Crystal	Symmetry	System	Functional	Remark	Result	lab value
MgTe2	Pnnm	(010) surface plane, 17.6 Å thick	LDA	-	VBM depth below vacuum 4.9 eV	-
MgZrF6	Fm-3m	-	AM05	-	theoretical largest energy gap near the Fermi level 6.866 eV; theoretical occupied-unoccupied gap 6.866 eV	-
Ge2C	I41/amd	neutral O interstitial, 30-atom cell	PBEsol	-	DOS within ~0.4 eV of EF 0.151 states/eV per atom	-
RbBS2	R-3c	-	r2SCAN	-	formation energy per atom -1.0 eV atom⁻¹	-
ScInGa2O6	Imm2	-	MACE-MPA-0 (machine-learned potential)	-	atomic volume 12 Å³/atom	-
LaPdGaN	P4/nmm	neutral v(La), 32-atom simulation cell, with respect to the elemental phases	PET-OMAD-S (machine-learned potential)	-	E_f 4.1 eV	-
Sc2Zn2Al	P4/mbm	-	SG4	doubtful	DOS within ~0.2 eV of EF 0.647 states/eV per atom	-
hexagonal Ni3In	-	Al(In), site fraction 1/6	vdW-DF-cx	doubtful	net spin magnetization integrated over the cell 2.577 Bohr magnetons	-
Ta2GaC MAX phase	P63/mmc	V substituting for Ta, 1 in 16	r²SCAN+rVV10	-	substitution energy E_sub 0.1 eV	-
TaGe	P213	-	HSE12	-	theoretical bandgap 0.0 eV	-
Cd3SbBr3	Pm-3m	-	LDA	-	atomic volume 26 Å³/atom	-
La2Pd5Ge2	P4/mmm	neutral Pd(La) (12-fold site), 36-atom simulation cell, with respect to the elemental phases	PBEsol	-	E_f 2.8 eV	-
Sc2NiIn2Sn4	Cmmm	-	PET-OMat-S (machine-learned potential)	-	atomic volume 23 Å³/atom	-
Ta2Co2Al	P4/mbm	(100) surface plane, 13.6 Å thick	LDA	-	workfunction 4.5 eV	-
LaPd2Al3	P6/mmm	-	r2SCAN	-	DOS within ~0.4 eV of EF 0.457 states/eV per atom	-
CdS	R3m	(11-20) surface, 8.2 Å film	r2SCAN	-	electron affinity 4.1 eV	CdS (P63mc): electron affinity = 4.5 eV (n-type)
CaInN	P4/nmm	(100) surface plane, 10.9 Å thick	r2SCAN	-	workfunction 3.1 eV	-
W3VS7Se	P3m1	-	rVV10	-	DOS within ~0.4 eV of EF 0.166 states/eV per atom; electron spin polarization in an energy window around EF -32.03 %; maximum site-projected spin moment 0.757 Bohr magnetons	-
Heusler NbRu2Al	-	Cd(Al), site fraction 1/8	mBEEF	-	DOS within ~0.4 eV of EF 0.226 states/eV per atom	-
Hg3STe2	Cm	neutral S vacancy, 36-atom cell	HSE06	-	theoretical largest energy gap near the Fermi level 0.804 eV; theoretical occupied-unoccupied gap 0.804 eV	-
Pd4Au	Immm	neutral v(Pd) (next to 1 Au and 11 Pd), Pd-rich environment, 35 atoms per supercell	SevenNet-0 (machine-learned potential)	-	E_f 1.1 eV	-
TmNi2P2	I4/mmm	(100) surface plane, 3.8 Å thick	vdW-DF-cx+U+SOC	doubtful: the run may have ended in a false, metastable or unconverged electronic or spin state	DOS within ~0.2 eV of EF 0.507 states/eV per atom; maximum site-projected spin moment 0.714 Bohr magnetons; largest single-atom μ_orb (magnitude) 1.596 Bohr magnetons	-
VCo7	P-6m2	Fe substituting for Co (site 2 of 3), 1 in 21	r2SCAN	doubtful	cell parameter a 4.992 angstrom; lattice parameter c 4.039 angstrom; average distance from the dopant site to its 12 nearest neighbors 2.506 angstrom; relative change in mean atomic volume 0.537 %	-
shandite-type Ni3In2Se2	-	Te(Se), site fraction 1/8	vdW-DF-C09	-	DOS within ~0.4 eV of EF 0.539 states/eV per atom	-